DFT results

At the HSE level, Ge_i diffusion in fluorite-type CaF2 (net charge 0) shows a migration barrier in all three dimensions of 0.89 eV.